Computed values

r2SCAN run on RuPd₂Pt₂ in R3̄m finished: mean Bader charge (Ru) = 0.33 e, mean Bader charge (Pd) = 0.02 e, mean Bader charge (Pt) = -0.18 e
r²SCAN+U run on Mg2MoO4 in P4122 finished: mean Bader charge (Mg) = 1.75 e, mean Bader charge (Mo) = 2.32 e, mean Bader charge (O) = -1.46 e
r2SCAN run on Sr2PdPt3Al4 in P-4m2 finished: mean Bader charge (Sr) = 1.41 e, mean Bader charge (Pd) = -1.44 e, mean Bader charge (Pt) = -2.79 e, mean Bader charge (Al) = 1.75 e
r2SCAN run on TlYBi₂O₆ in R3 finished: mean Bader charge (Tl) = 1.59 e, mean Bader charge (Y) = 2.22 e, mean Bader charge (Bi) = 1.89 e, mean Bader charge (O) = -1.27 e
r2SCAN run on V₂Co₁₂P₇ in P6̄ finished: mean Bader charge (V) = 1.25 e, mean Bader charge (Co) = 0.15 e, mean Bader charge (P) = -0.61 e
r2SCAN run on Li₃ClF₂ in Immm finished: mean Bader charge (Li) = 0.91 e, mean Bader charge (Cl) = -0.89 e, mean Bader charge (F) = -0.92 e
r2SCAN run on AcAg₃Sc₄O₁₂ in Im3̄ finished: mean Bader charge (Ag) = 1.19 e, mean Bader charge (Sc) = 2.11 e, mean Bader charge (Ac) = 2.26 e, mean Bader charge (O) = -1.19 e
r2SCAN run on BaCa₂Cu in P4/mmm finished: mean Bader charge (Ba) = 0.32 e, mean Bader charge (Ca) = 0.77 e, mean Bader charge (Cu) = -1.85 e
r2SCAN run on Nb₂P in Pnma finished: mean Bader charge (Nb) = 0.80 e, mean Bader charge (P) = -1.61 e
r2SCAN run on Sr₂PdAg₃Ga₄ in P4̄m2 finished: mean Bader charge (Sr) = 1.42 e, mean Bader charge (Pd) = -0.79 e, mean Bader charge (Ag) = -0.67 e, mean Bader charge (Ga) = -0.01 e
r²SCAN+U run on Rb₂Mn₃O₄ in C2/c finished: mean Bader charge (Rb) = 0.80 e, mean Bader charge (Mn) = 1.38 e, mean Bader charge (O) = -1.44 e
r2SCAN run on CoGa₃ in P4₂/mnm finished: mean Bader charge (Co) = -0.57 e, mean Bader charge (Ga) = 0.19 e
r2SCAN run on SrAuGa₃ in Cmcm finished: mean Bader charge (Sr) = 1.41 e, mean Bader charge (Au) = -1.18 e, mean Bader charge (Ga) = -0.07 e
r2SCAN run on Na₄WO₅ in P1̄ finished: mean Bader charge (Na) = 0.87 e, mean Bader charge (W) = 3.08 e, mean Bader charge (O) = -1.31 e
r2SCAN run on Mg3Si6P8 in P4332 finished: mean Bader charge (Mg) = 1.63 e, mean Bader charge (Si) = 1.53 e, mean Bader charge (P) = -1.76 e
r2SCAN run on MgSn(AsO₄)₂ in C2/m finished: mean Bader charge (Mg) = 1.78 e, mean Bader charge (Sn) = 2.66 e, mean Bader charge (As) = 2.86 e, mean Bader charge (O) = -1.27 e
r2SCAN run on Sr₄CaMn₂O₆S₂ in P4̄m2 finished: mean Bader charge (Sr) = 1.57 e, mean Bader charge (Ca) = 1.47 e, mean Bader charge (Mn) = 1.70 e, mean Bader charge (O) = -1.36 e, mean Bader charge (S) = -1.50 e
r2SCAN run on La₂Ga₃Sn₃ in Pmmm finished: mean Bader charge (La) = 1.31 e, mean Bader charge (Ga) = -0.38 e, mean Bader charge (Sn) = -0.50 e
r2SCAN run on Y₂Ni₃Sn₅ in Cmc2₁ finished: mean Bader charge (Y) = 1.61 e, mean Bader charge (Ni) = -0.70 e, mean Bader charge (Sn) = -0.22 e
r2SCAN run on Ce₂PbH₂ in I4/mmm finished: mean Bader charge (Ce) = 1.41 e, mean Bader charge (Pb) = -1.42 e, mean Bader charge (H) = -0.70 e
r2SCAN run on La₂IrInC in P4/mmm finished: mean Bader charge (La) = 1.49 e, mean Bader charge (Ir) = -0.72 e, mean Bader charge (In) = -0.98 e, mean Bader charge (C) = -1.27 e
r²SCAN+rVV10 run on La₆RuSe₅ in C2/m finished: mean Bader charge (La) = 1.53 e, mean Bader charge (Ru) = -2.05 e, mean Bader charge (Se) = -1.42 e
r2SCAN run on La2Ru2Ga in C2/c finished: mean Bader charge (La) = 1.20 e, mean Bader charge (Ru) = -1.12 e, mean Bader charge (Ga) = -0.16 e
r2SCAN run on NbPt₈Al₂ in C2/m finished: mean Bader charge (Nb) = 1.73 e, mean Bader charge (Pt) = -0.77 e, mean Bader charge (Al) = 2.21 e
r2SCAN run on Ba₂Pt₄InGe₃ in P4̄m2 finished: mean Bader charge (Ba) = 1.30 e, mean Bader charge (Pt) = -1.00 e, mean Bader charge (In) = 0.61 e, mean Bader charge (Ge) = 0.26 e
r2SCAN run on La₁₂Al₅Sn in Immm finished: mean Bader charge (La) = 0.80 e, mean Bader charge (Al) = -1.50 e, mean Bader charge (Sn) = -2.07 e
r²SCAN+U run on NaMn₂AcF₈ in I4̄ finished: mean Bader charge (Na) = 0.92 e, mean Bader charge (Mn) = 1.64 e, mean Bader charge (Ac) = 2.48 e, mean Bader charge (F) = -0.84 e
r²SCAN+rVV10 run on KYCdSe3 in Cmcm finished: mean Bader charge (K) = 0.83 e, mean Bader charge (Y) = 1.97 e, mean Bader charge (Cd) = 0.63 e, mean Bader charge (Se) = -1.14 e
r2SCAN run on SiO₂ (silica) in C2/m finished: mean Bader charge (Si) = 3.37 e, mean Bader charge (O) = -1.69 e
r2SCAN run on NbMnCoPt in Pmmm finished: mean Bader charge (Nb) = 1.19 e, mean Bader charge (Mn) = 0.48 e, mean Bader charge (Co) = -0.26 e, mean Bader charge (Pt) = -1.41 e
r²SCAN+rVV10 run on SrCa₂SnS₄ in P2/m finished: mean Bader charge (Sr) = 1.51 e, mean Bader charge (Ca) = 1.52 e, mean Bader charge (Sn) = 1.06 e, mean Bader charge (S) = -1.40 e
r²SCAN+rVV10 run on C₃₂H₂₂O₂ in P1̄ finished: mean Bader charge (C) = 0.04 e, mean Bader charge (H) = 0.05 e, mean Bader charge (O) = -1.19 e